Calculated properties

1. diamond cubic elemental silicon [Fd-3m], B_Si-N_Si pair, charge -1, spin 1/2, about C3v symmetry, nucleus: Si with 4 Si at 2.36 Å, 5.59 Å from the atom with the most spin, mean of 3 alike: DD-PBE0 on HSE06 geometries (remark: sensitive to the k-mesh; the isotropic part lacks core polarization) isotropic part of the ²⁹Si hyperfine tensor -27.0 MHz, b(²⁹Si) (A∥ = a + 2b) -1.35 MHz
2. β-Si3N4 [P63/m], interstitial N, charge +2, spin 1/2, about Cs symmetry, nucleus: Si with 4 N at 1.67 to 1.74 Å, 1.74 Å from the atom with the most spin: DD-PBE0 on HSE06 geometries (remark: the isotropic part lacks core polarization) isotropic part of the ²⁹Si hyperfine tensor 5.23 MHz, b(²⁹Si) (A∥ = a + 2b) -0.86 MHz
3. α-quartz silicon(IV) oxide [P3_221], V_O-V_O pair, charge +1, spin 1/2, about C1 symmetry, nucleus: Si with 2 O at 1.64 Å and 1 Si at 2.41 Å, with the most spin: DD-PBE0 on HSE06 geometries (remark: this charge is never the stable one; the isotropic part lacks core polarization) isotropic part of the ²⁹Si hyperfine tensor -736 MHz, b(²⁹Si) (A∥ = a + 2b) -66.0 MHz
4. 4H-carborundum, Fe_Si defect, 4H polytype, charge -1, spin 5/2, on the hexagonal site of Si, about C3v symmetry, nucleus: Si with 4 C at 1.85 to 1.90 Å, 3.08 Å from the atom with the most spin, mean of 3 alike: DD-PBE0 on HSE06 geometries (remark: the isotropic part lacks core polarization) isotropic part of the ²⁹Si hyperfine tensor -3.21 MHz, b(²⁹Si) (A∥ = a + 2b) -0.65 MHz